DFT results

compound & symmetry & system & method & result \\
\hline
Y-124 (Ba$_2$YCu$_4$O$_8$) & - & - & r2SCAN & V$_{zz}$ at the Ba nucleus 10.4 ×10²¹ V/m²; barium electric field gradient (EFG) asymmetry parameter 0.64; unsigned quadrupole coupling constant (QCC) of Ba 59.3 MHz; highest-frequency Ba NQR line 31.6 MHz; V$_{zz}$ at the Y nucleus -1.84 ×10²¹ V/m²; yttrium electric field gradient (EFG) asymmetry parameter 0.33 \\
Y3Bi & P42/n & - & r²SCAN+rVV10 & density of electronic states at ε$_F$ 0.75 per eV per atom \\
Cs$_6$SI$_2$Br$_2$ & C2/m & - & r²SCAN+rVV10 & n(Cs 5p) per atom summed over filled states 6.0; band center ε_5p − E$_{VBM}$ of occupied Cs states -8.48 eV; n(S 3p) per atom summed over filled states 5.5; band center ε_3p − E$_{VBM}$ of occupied S states -0.03 eV; n(I 5p) per atom summed over filled states 5.8; band center ε_5p − E$_{VBM}$ of occupied I states -2.07 eV \\
MnAl$_2$ & Cmmm & - & r2SCAN & mean atoms-in-molecules (AIM) charge on Mn -0.59 e; mean atoms-in-molecules (AIM) charge on Al 0.30 e \\
NaSr$_3$TaO$_6$ & R$\bar{3}$c & - & r2SCAN & unsigned quadrupole coupling constant (QCC) of Sr 40.9 MHz; highest-frequency Sr NQR line 6.82 MHz; V$_{zz}$ at the Ta nucleus 1.90 ×10²¹ V/m²; tantalum electric field gradient (EFG) asymmetry parameter 0.00; unsigned quadrupole coupling constant (QCC) of Ta 145 MHz; highest-frequency Ta NQR line 31.2 MHz \\
KC$_3$O$_3$ & Fddd & - & r2SCAN & mean atoms-in-molecules (AIM) charge on K 0.89 e; mean atoms-in-molecules (AIM) charge on C 0.90 e; mean atoms-in-molecules (AIM) charge on O -1.20 e \\
BaAg2NpBr8 & P-1 & - & r²SCAN+U & ⟨V$_{Bader}$⟩(Ag) 24.1 Å³; ⟨V$_{Bader}$⟩(Ba) 29.7 Å³; ⟨V$_{Bader}$⟩(Np) 19.6 Å³; ⟨V$_{Bader}$⟩(Br) 40.0 Å³ \\
MgMoRu$_2$ & P4/mmm & - & r2SCAN & ρλ along the worst axis 33.8 ×10⁻¹⁶ Ω m² \\
Sr$_5$InGa$_5$ & P$\bar{6}$m2 & - & r2SCAN & real part of the dielectric function at 633 nm -2.0; Im(ε) at 633 nm 17 \\
GdZnSbO & P4/nmm & - & r2SCAN & bandgap pressure coefficient α$_P$ 8.0 meV/GPa; computed band gap volume deformation potential -0.56 eV; computed V(∂E$_g$^dir/∂V) -0.35 eV; logarithmic derivative of the magnetic moment with respect to volume 0.01; K 70.3 GPa \\
WFePt$_4$ & P4/mmm & - & r2SCAN & ρλ along the worst axis 49.9 ×10⁻¹⁶ Ω m² \\
ScPd$_4$Au$_4$ & I4/mmm & - & r2SCAN & real part of the dielectric function at 633 nm -4.7; Im(ε) at 633 nm 18 \\
HfRuGa & P$\bar{6}$2m & - & r2SCAN & formation energy per atom -0.64 eV atom⁻¹ \\
K$_6$MgS$_4$ & P6$_3$mc & - & r²SCAN+rVV10 & V/N 29.1 Å³/atom \\
Cs6Ho21S34Cl & C2/m & - & r²SCAN+rVV10 & n(Cs 5p) per atom summed over filled states 6.0; band center ε_5p − E$_{VBM}$ of occupied Cs states -7.37 eV; n(Ho 5d) per atom summed over filled states 1.8; n(S 3p) per atom summed over filled states 4.8; band center ε_3p − E$_{VBM}$ of occupied S states -1.75 eV; n(Cl 3p) per atom summed over filled states 5.8 \\
ZnInGaSe$_2$S$_2$ & C2 & - & r2SCAN & mean atoms-in-molecules (AIM) charge on Zn 0.89 e; mean atoms-in-molecules (AIM) charge on In 1.25 e; mean atoms-in-molecules (AIM) charge on Ga 1.20 e; mean atoms-in-molecules (AIM) charge on Se -0.75 e; mean atoms-in-molecules (AIM) charge on S -0.92 e \\
EuBi$_2$O$_4$Cl & P4/mmm & - & r2SCAN & n(Eu 5d) per atom summed over filled states 1.1; band center ε_5d − E$_{VBM}$ of occupied Eu states -3.16 eV; n(Eu 4f) per atom summed over filled states 6.2; band center ε_4f − E$_{VBM}$ of occupied Eu states -0.83 eV; n(Bi 6s) per atom summed over filled states 1.7; band center ε_6s − E$_{VBM}$ of occupied Bi states -8.47 eV \\
CaPt3B & P4mm & - & r2SCAN & computed bandgap 0.00 eV \\
BaMg$_4$Si$_3$ & P4/mmm & - & r2SCAN & plasma frequency ω$_p$ 1.28 eV; Fermi velocity v$_F$ (rms) 3.77 ×10⁵ m/s; ρ$_{0λ}$ product 120 ×10⁻¹⁶ Ω m²; ω$_p$,min 1.03 eV; highest plasma frequency ω$_p$ in any direction 1.39 eV; resistivity–mean free path product along the best axis 111 ×10⁻¹⁶ Ω m² \\
TlInCl2 & Amm2 & - & r²SCAN+rVV10 shifted to the HSE06 gap & n(0) 2.36; electronic contribution to the dielectric constant 5.58; refractive index at 589 nm 2.60; long-wavelength Δn 0.186; birefringence at a wavelength of 589 nm 0.253; direct optical absorption onset E$_{onset}$ at 1 μm⁻¹ 2.28 eV \\
La$_2$Zn & Cmcm & - & r2SCAN & ⟨V$_{Bader}$⟩(La) 30.6 Å³; ⟨V$_{Bader}$⟩(Zn) 29.6 Å³ \\
V$_2$PdGa & P4/mmm & - & r2SCAN & V/N 14.2 Å³/atom \\
Cu2AuZn3 & Cmmm & - & r2SCAN & bulk modulus B 134 GPa \\
La$_4$RuIr & C2/c & 193Ir nuclear gamma resonance (NGR) spectrum & r2SCAN & δ(Ir) relative to metallic Ir 3.42 mm/s \\